When unstrained ZnGeN2 (orthorhombic, Pna21) is measured, the band gap is 3.3 eV. According to LAK, ZnGeN2 (zinc germanium nitride) (space group No. 156) ((10-10) plane strained biaxially by +2.4%, remaining dimensions unchanged) (remark: doubtful: the gap is so narrow that the bands may be crossed or inverted) has a theoretical band gap Eg of 0.04 eV.
According to B3LYP, ordered GeS0.5Te0.5 (space group No. 6) has a theoretical direct band gap of 1.229 eV.
According to DFT (PBE), CSi3 (space group R3m) (remark: without LO-TO splitting) has a highest Γ-point phonon frequency of 702 cm⁻¹.
At the rSCAN level, ScIn3N4 (space group P3m1) (+1.6% biaxial strain in the (0001) plane, other dimensions held) shows a theoretical direct band gap of 0.861 eV.
At the HSEsol level, Li4GeSiSe6 (space group Cm) shows a theoretical direct band gap of 2.681 eV.
Measurements on Se (P3121) find a density of 4.81 g/cm³ (hexagonal chains, 298 K) and a = 4.364, c = 4.959 Å (gray, hexagonal). According to DFT (r2SCAN), trigonal Se (space group P3121) has a mass density of 4.514 g/cm^3, a mean nearest-neighbour (NN) spacing of 2.375 Å, a c of 4.992 Å and a Se-site bond length averaged over the 2 nearest neighbours of 2.375 Å.
At the MACE-MPA-0 (machine-learned potential) level, TaNiSi2 (space group No. 123) shows a formation enthalpy of -0.29 eV per atom.
At the DFT (PBEsol) level, Si3As4 (space group No. 159) ((0001)-plane biaxial strain: -3.6%) shows a theoretical direct band gap of 0.289 eV.
At the DFT (PBE) level, ordered Hf0.5Zr0.5O2 (space group No. 115) shows an effective mass of electrons of 0.91 mₑ.
In the lab, LiF (Fm-3m) shows a band gap of 14.2 eV. At the B3LYP level, wurtzite lithium fluoride shows a theoretical band gap Eg of 10.36 eV.
When AlAs (F-43m) is measured, the electronic permittivity is 8.16 (zincblende) and the refractive index is 3.178 (zincblende, at 573 nm). At the DFT-LDA level, zinc-blende AlAs (space group F-43m) shows a ⟨ε∞⟩ of 9.545, an isotropically averaged refractive index n(λ → ∞) of 3.090 and a birefringence Δn (ne − no) of 0.000.
According to PET-MAD-S 1.6 (machine-learned potential), MoHfSiN (space group R3m) has a formation enthalpy of -0.60 eV per atom.
According to DFT (PBE), WCoSi (space group No. 38) (uniaxially strained by -0.8% along [010]) has an a-axis lattice constant of 7.580 Å, a unit-cell parameter b of 4.805 Å, a c of 8.109 Å, a mass density of 12.18 g/cm^3, a mean nearest-neighbour (NN) spacing of 2.422 Å and a shortest bond length from Co to its first coordination sphere of 2.254 Å.
At the HSE03 level, HfTiV2O8 (space group No. 6) shows a magnetization M of 0.17 μB/atom.
According to MS2, NbWMoSi6 (space group No. 44) (remark: doubtful: it includes the strain energy of another functional's geometry) has a formation enthalpy of -0.30 eV per atom.
At the SevenNet-0 (machine-learned potential) level, MgHg2ZnTe4 (space group No. 25) shows a minimum optical phonon frequency ω_min at the Γ point (imaginary modes negative) of 24.07 cm⁻¹.
At the DFT (PBEsol) level, Bi2InN3 (space group Immm) shows a DOS near EF (about ±0.2 eV) of 0.098 states/eV per atom.
According to MACE-MPA-0 (machine-learned potential), CoAgSi2 (space group Pmn21) (at 1.5 GPa) has a V/N of 14.0 Å3/atom.
At the rev-vdW-DF2 level, Al2B4N5As (space group No. 38) shows a V/N of 11.2 Å3/atom.
According to DFT (PBEsol), hexagonal niobium diboride (remark: without LO-TO splitting) has a highest Γ-point phonon frequency of 811 cm⁻¹.
According to rev-vdW-DF2, trigonal GST-147 ((0001)-plane biaxial strain: +1%) has a ΔE vs. the undeformed cell of 1.394 meV/atom and an average of the two in-plane principal stresses (tension taken as positive) of 0.680 GPa.
At the EAM (force field) level, PtCuAl2 (space group No. 164) (remark: without LO-TO splitting) shows a highest Γ-point phonon frequency of 265 cm⁻¹.
According to PET-OMAD-S (machine-learned potential), InB5N3As3 (space group No. 8) has a V/N of 12.1 Å3/atom.
According to DFT (PBE), ordered Co2Si0.75Ge0.25 (space group No. 6) (ferromagnetic (010) planes stacked antiferromagnetically) has a magnetization M of 0.00 μB/atom.